DFT results

[DFT (r2SCAN)] MgPb3Se6Sn2 (P3m1), +1.8% shear strain between [11-20] and [1-100]: average nearest-neighbour interatomic distance = 2.961 Å, shortest center-to-vertex distance in the Mg coordination polyhedron = 2.801 Å, distance from Mg to its farthest first-shell neighbor = 2.886 Å
[DFT (r2SCAN)] Ga2GeO4 (Ama2), +2% biaxial strain in the (010) plane, other dimensions held: average nearest-neighbour interatomic distance = 1.842 Å, shortest center-to-vertex distance in the Ga coordination polyhedron = 1.780 Å, distance from Ga to its farthest first-shell neighbor = 1.910 Å
[DFT (r2SCAN)] Sn5S2SeTe2 (C2/m), on the lattice of Pb5S2SeTe2: average nearest-neighbour interatomic distance = 2.959 Å, average Sn-site bond length (6 nearest neighbors) = 3.128 Å
[DFT (r2SCAN)] pseudowollastonite-type O3SiSr, +3.6% biaxial strain in the (001) plane, other dimensions held: average nearest-neighbour interatomic distance = 1.806 Å, shortest center-to-vertex distance in the Si coordination polyhedron = 1.597 Å, distance from Si to its farthest first-shell neighbor = 1.685 Å
[DFT (r2SCAN)] Al5As4Sb (R3m), on the lattice of Ga5As4Sb: average nearest-neighbour interatomic distance = 2.469 Å, average Al-site bond length (4 nearest neighbors) = 2.497 Å
[DFT (r2SCAN)] Al4CuNiRh6 (I4/mmm), -2.25% biaxial strain in the (100) plane, other dimensions held: average nearest-neighbour interatomic distance = 2.492 Å, shortest center-to-vertex distance in the Cu coordination polyhedron = 2.509 Å, distance from Cu to its farthest first-shell neighbor = 2.935 Å
[DFT (r2SCAN)] ceria (CeO2) (Fm-3m), +2.4% uniaxial strain along [110], other dimensions held: average nearest-neighbour interatomic distance = 2.354 Å, shortest center-to-vertex distance in the Ce coordination polyhedron = 2.354 Å, distance from Ce to its farthest first-shell neighbor = 2.390 Å
[DFT (r2SCAN)] Cu2Lu2STe3 (C2), on the lattice of Cu2In2STe3: average nearest-neighbour interatomic distance = 2.446 Å, average Lu-site bond length (4 nearest neighbors) = 2.773 Å